Computed values

- Mg2Zn2SeTe3 (space group Pmm2), +5.4% shear strain between [001] and [010]: PET-MAD-S 1.6 (machine-learned potential) (remark: without LO-TO splitting) highest-frequency Γ mode without LO–TO splitting 287 cm-1
- BeSTeZn (space group Cm, No. 8), +1.6% (001) biaxial strain: GGA-PBEsol directionally averaged hole effective mass (harmonic mean) 0.316 m_0, E(ε) − E(0) 3.341 meV atom⁻¹, direction-averaged in-plane stress σ_ip (positive for tension) 1.776 GPa